DFT results

RPBE on r²SCAN+rVV10 geometries gives single Mg atom on freestanding monolayer 1H-MoTe2 with a V_Mo defect (remark: not checked against measurements; leaving the opening costs more) an activation energy for penetration of the sheet from the site where it lands of 0.00 eV. PBEsol gives the band of the bend of OH bonded to two Hf (the higher in wavenumber of 2 such; one mode per cell) at the reacting site before the step N-H* + SiMe3(NMe2) → N-SiMe3* + HNMe2 on aminated monoclinic HfO2(001) bearing 3.8 μ-NH2 and 3.8 μ-OH per nm² (cell area 1.1 nm²) (remark: not checked against measurements; rough, from few k-points) an IR band intensity per simulation cell (sum over both field directions parallel to the surface) of 140 km/mol. harmonic transition-state theory on optB88-vdW//rev-vdW-DF2 gives Al(iPr-amd)(CH3)2* → Al(CH3)2* + iPr-amd* on Al-terminated NiAl(100) (iPr-amd: N,N'-diisopropylacetamidinate) (remark: the same calculation in rev-vdW-DF2 missed its lab check on barriers) a log10 of the forward rate constant in s⁻¹ at 200 °C of 7.7, a log10 of the forward rate constant in s⁻¹ at 300 °C of 8.7, a log10 of the forward rate constant in s⁻¹ at 400 °C of 9.4, a log10 kb (s⁻¹ per site, unit coverages) at 300 °C of 2.6 and a common logarithm of the reaction probability per molecule striking the surface from the gas at 300 °C of 0.0. r²SCAN ΔSCF on r²SCAN+rVV10 geometries predicts that a C atom (in C6H8N, which has no bond to the surface; bonded to 2 C and N) of reacted aniline (turned into C6H8N (with H from the slab, with no bond to the surface)) on hydroxylated α-Al2O3(0001) (5.1 terminal OH/nm², 5.1 bridging OH/nm²) (θ = 0.73 nm⁻²) (remark: not checked against measurements; other products may be lower) has a C 1s core-level shift relative to C bonded to N and 2 C in gas-phase aniline of 0.93 eV, an initial-state part of the C 1s shift (relative to C bonded to N and 2 C in gaseous aniline) of 1.76 eV and a final-state (screening) part of the C 1s shift (relative to C bonded to N and 2 C in gaseous aniline) of -0.83 eV. DD-PBE0 on HSE06 geometries gives an iridium atom occupying a titanium lattice site in rutile TiO2 (charge 0, spin 1/2, about C2h symmetry, nucleus: O with 3 Ti at 1.94 to 1.98 Å, 4.57 Å from the atom with the most spin, mean of 4 alike) an isotropic ¹⁷O hyperfine constant A_iso of -0.18 MHz, a ¹⁷O anisotropic HFCC A_aniso (A∥ = A_iso + 2A_aniso) of -0.53 MHz, a ¹⁷O quadrupolar coupling constant CQ of 1.42 MHz and a ∫(ρ↑ − ρ↓) dV over the atom's Voronoi cell of 0.003 electrons. B3LYP-D4/C-PCM predicts that the first transition state in the aqueous cleavage of the Si-O bond of Si(CF3)(OH)2-OSiH3 (a cluster model of a low-k film or a silane's monolayer) by water (3 further explicit waters, in pure water, associative path; at this point: Si-O forms) has a d(Si–O) for the bond to the leaving group of 1.631 angstrom, a modulus of the imaginary frequency ωi of 119 cm-1, a bond-forming Si–O distance of 2.339 angstrom and a forming bond–leaving group bond angle of 82 degrees. HSE06//r²SCAN+rVV10 predicts that the removal of one surface atom as SiBr2(g) on Br adsorbed on clean Si(111)-2×2 (adatom and rest-atom structure), 3.9 atoms/nm² (1.53 nm² surface cell) (remark: not checked against measurements; an upper bound) has an E_rem, lowest value among the sites found, any ligands sourced from the surface of 3.96 eV. TASK predicts that V_Si near the interface in SiO2/4H-SiC model 3, with SiO2 on both polar faces (5.8 Å into 4H-SiC from interface 1 (Si face, (0001), 4H-SiC/SiO2), site bonded to 4 C) (remark: one site in one model; the same calculation in HSE06 missed its lab check) has a -1/-2 trap level above the valence band edge of 4H-SiC of 2.09 eV and a -2/-3 trap level above the valence band edge of 4H-SiC of 2.57 eV. rev-vdW-DF2//r²SCAN+rVV10 predicts that the reaction O(surface) + 2 HCl(g) → 2 Cl(surface) + H2O(g) on initially bare Cu2O(111), after replacing 2.4 O per nm² by 2 Cl each (1.24 nm² surface cell) (remark: not checked against measurements; a rebuilt layer, which a real surface needn't reach) has a mean reaction energy between zero coverage and this coverage of -2.48 eV and an avg. reaction energy, initial coverage 0.8 nm⁻², final coverage as stated of -2.21 eV. harmonic transition-state theory on r²SCAN+rVV10//rev-vdW-DF2 gives the reaction Ir(CH2CHCHCH2)(Cp)* → Ir(cyclo[CCHCHCHCH])(CH2CHCHCH2)* + H* on Ir(100) (remark: the same calculation in rev-vdW-DF2 missed its lab check on barriers) a log10 of the forward rate constant in s⁻¹ at 200 °C of 6.4, a log10 of the forward rate constant in s⁻¹ at 300 °C of 7.6, a log10 of the forward rate constant in s⁻¹ at 400 °C of 8.4 and a common logarithm of the reaction probability per molecule striking the surface from the gas at 300 °C of 0.0. ωB97M-V/SMD//B3LYP-D4 with no outer waters gives Cd(C10H12N2O8)(H2O)²⁻ (aq) (distorted pentagonal bipyramidal, singlet, ligand bound by 2 amine N and 4 carboxyl O; ligand, in any protonation state: ethylenediaminetetraacetate) an intrinsic atomic orbital partial charge on cadmium of 1.54 e, an intrinsic atomic orbital charge on the ethylenediaminetetraacetate ligand of -3.57 e, a sum of IAO atomic charges over the coordinated water molecule of 0.03 e and a most positive H atomic charge (IAO) of 0.423 e. HSE06 on r²SCAN geometries predicts that an O atom (bonded to 1 In and 2 Ga; 3.79 Å from the defect) at interstitial H (charge +1; as a hydroxyl; nearest metals Ga at 2.3 Å, Ga at 2.5 Å, Ga at 2.5 Å, Ga at 2.9 Å and Zn at 3.0 Å) in amorphous indium gallium zinc oxide with an atomic ratio of In:Ga:Zn = 2:3:1 (remark: such values missed their lab check; a learned potential made the glass; includes a lasting rearrangement of the glass) has a ¹⁷O quadrupolar coupling constant C_Q of 5.01 MHz.